Simulation summary

Within DFT-r2SCAN, Zr3BBi (Cmcm) is found to have a mean Bader basin volume (Zr) of 16.9 Å³, a mean Bader basin volume (B) of 18.1 Å³ and a mean Bader basin volume (Bi) of 32.6 Å³.
Within DFT-r2SCAN, La3Ni2Rh2Si4 (Immm) is found to have a reflectance (450 nm) of 46 %, a reflectance (550 nm) of 42 %, a reflectance (633 nm) of 50 % and a reflectance (650 nm) of 50 %.
Pd7MnGe2 (I4/mmm) was studied in DFT-r2SCAN, where its electrons per atom (filled shells, Ge 4p) equals 2.7 and its band centre from the Fermi level (filled shells, Ge 4p) equals -4.34 eV.
Pb2(AsF6)(HF2)F2 (P-1) was studied in r²SCAN+rVV10, where its electrons per atom (filled shells, Pb 6s) equals 1.9, its band centre from the valence band top (filled shells, Pb 6s) equals -3.91 eV, its electrons per atom (filled shells, Pb 6p) equals 0.7, its band centre from the valence band top (filled shells, Pb 6p) equals -2.91 eV, its electrons per atom (filled shells, As 4s) equals 0.6 and its band centre from the valence band top (filled shells, As 4s) equals -10.14 eV.